We ran r2SCAN+U+rVV10 on K2Mn3I8 (space group R-3m) and found that its gain of the lowest order found, collinear or not, over the try's own is 0.0 meV per magnetic atom, its gain of a non-collinear order with the crystal held is 0.0 meV per magnetic atom, its gain of a non-collinear order over the lowest collinear one is 0.0 meV per magnetic atom, its gain of a non-coplanar order over the lowest flat or collinear one is 0.0 meV per magnetic atom, its lead of the lowest order, collinear or not, over parallel spins is 0.0 meV per magnetic atom and its magnetisation with spins free to turn is 0.35 T. When Na2MnScO3F (space group P4/nmm) is calculated with r2SCAN+U, the gain of the lowest order found, collinear or not, over the try's own is 0.0 meV per magnetic atom, the gain of a non-collinear order with the crystal held is 0.0 meV per magnetic atom, the gain of a non-collinear order over the lowest collinear one is 0.0 meV per magnetic atom, the gain of a non-coplanar order over the lowest flat or collinear one is 0.0 meV per magnetic atom, the lead of the lowest order, collinear or not, over parallel spins is 46 meV per magnetic atom and the magnetisation with spins free to turn is 0.00 T.